Calculated properties

* cassiterite (tin dioxide), defect pair of O-site N and O-site N, charge +2, spin 1, about C1 symmetry, nucleus: Sn with 5 O at 2.01 to 2.08 Å and 1 N at 2.24 Å, 2.93 Å from the atom with the most spin: HSE06 hybrid DFT (remark: the isotropic part lacks core polarization) a_iso(¹¹⁹Sn) -440 MHz, A_dip(¹¹⁹Sn) (A∥ = A_iso + 2A_dip) -26.3 MHz